Computed values

compound, symmetry, system, functional, remark, result
cadmium zinc mercury telluride (Cd4ZnHgTe6), Pm, +2.25% axial strain in the [010] direction, r²SCAN, -, "hole mass (harmonic mean over directions) 0.185 m_e; energy relative to the unstrained cell 2.107 meV/atom; uniaxial stress, positive in tension 0.911 GPa"
BiSrO2I, Cmcm, -0.5% axial strain in the [100] direction, PBEsol+D3, -, "hole mass (harmonic mean over directions) 1.727 m_e; energy relative to the unstrained cell 0.171 meV/atom; uniaxial stress, positive in tension -0.500 GPa"
ferroelectric orthorhombic HfO2, -, "biaxial ε_∥ = -2%, (001) plane", GGA-PBEsol, doubtful, hole mass (harmonic mean over directions) 1.290 m_e; energy relative to the unstrained cell 14.40 meV/atom
MgCdZn3S5, R3m, -, r²SCAN, -, hole mass (harmonic mean over directions) 0.598 m_e
SnGe7Se5Te3, Pm, -, rev-vdW-DF2, -, hole mass (harmonic mean over directions) 0.316 m_e
LaYSc2O6, Pm, at 3 GPa, SCAN, doubtful, hole mass (harmonic mean over directions) 2.295 m_e
lead tin phosphide (PbSnP2), R3m, -, DFT-LDA, -, hole mass (harmonic mean over directions) 0.384 m_e
magnesium gallium nitride (Mg3Ga2N4), C2/c, -, revTPSS, -, hole mass (harmonic mean over directions) 0.349 m_e